Simulation summary

HSE gives an O vacancy with added N near the interface of amorphous Al2O3 on amorphous InGaZnO4 (0.4 Å into the amorphous Al2O3 from interface 2) (remark: one site in one model; a metastable level; includes a wider rearrangement of the stack; this method missed its lab check) a Fermi level above the amorphous InGaZnO₄ VBM at which charge states +3 and +2 have equal formation energy of 1.55 eV, a Fermi level above the amorphous InGaZnO₄ VBM at which charge states +2 and +1 have equal formation energy of 2.13 eV and a Fermi level above the amorphous InGaZnO₄ VBM at which charge states +1 and 0 have equal formation energy of 2.09 eV. TASK gives V_O + H near the interface of a-SiO₂ on a-InGaZnO₄ (model 2) (0.4 angstroms inside the SiO₂ (amorphous) from interface 1) (remark: one site in one model; the passivant doesn't stay bonded at the defect; includes a wider rearrangement of the stack; an unsure charge correction; its depth differs with its charge; the same calculation in HSE06 missed its lab check) a Fermi level above the amorphous InGaZnO₄ VBM at which charge states +3 and +1 have equal formation energy of 1.07 eV.